Computed values

LaLuS2 (space group R3m) by PBEsol (remark: without LO-TO splitting) => highest zone-center phonon 306 cm⁻¹
ordered W<sub>0.25</sub>Mo<sub>0.75</sub>S<sub>0.25</sub>Se<sub>1.75</sub> (space group P3m1), pressurized to 6 GPa by rVV10 (remark: without LO-TO splitting) => highest zone-center phonon 425 cm⁻¹
CuHg2InSe4 (space group I-42m) by N12 (remark: without LO-TO splitting) => highest zone-center phonon 192 cm⁻¹
Ag2InGa (space group P4/mmm) by PBEsol (remark: without LO-TO splitting) => highest zone-center phonon 146 cm⁻¹
Pb<sub>6</sub>SSe<sub>5</sub> (space group C2/m), +0.5% isotropic strain within the (100) plane by PBEsol (remark: without LO-TO splitting) => highest zone-center phonon 166 cm⁻¹
ordered AlAs<sub>0.8</sub>Sb<sub>0.2</sub> (space group R3m) by GFN1-xTB (tight binding) (remark: without LO-TO splitting) => highest zone-center phonon 408 cm⁻¹
Rh<sub>4</sub>Ni (space group I4/m) by PBEsol (remark: without LO-TO splitting) => highest zone-center phonon 238 cm⁻¹
Ti2CuAg3 (space group P-6m2), +0.75% biaxial strain in the (11-20) plane by PBEsol (remark: without LO-TO splitting) => highest zone-center phonon 219 cm⁻¹
BaAu<sub>2</sub>Ga<sub>2</sub> (space group I4/mmm) by PBEsol (remark: without LO-TO splitting) => highest zone-center phonon 166 cm⁻¹
Ti<sub>2</sub>Nb<sub>2</sub>Ru (space group I4/mmm) by r2SCAN (remark: without LO-TO splitting) => highest zone-center phonon 315 cm⁻¹
Ba<sub>2</sub>CuNiGe<sub>6</sub> (space group Amm2) by r2SCAN (remark: without LO-TO splitting) => highest zone-center phonon 211 cm⁻¹
Ni<sub>3</sub>PtN (space group Pm-3m) by r2SCAN (remark: doubtful; without LO-TO splitting) => highest zone-center phonon 399 cm⁻¹